With r2SCAN meta-GGA, we obtain for Ru-for-Al substitution at the Σ5 (310)[001] symmetric tilt grain boundary in RuAl of CsCl type (substituting for Al 2.6 Å from the boundary plane, one antisite atom per 0.84 nm²) (remark: not checked against measurements) an energy of the segregated solute minus that of the solute on a substitutional site in bulk RuAl of 0.48 eV.